HgO [P63mc] by PBE => Hill shear modulus 7.44 GPa, Hill-averaged Young's modulus 21.58 GPa, energy relative to zinc blende -7.91 meV/atom, ν_VRH 0.451, polycrystalline P-wave velocity 2.933 km/s, speed of sound (shear waves, polycrystal) 0.877 km/s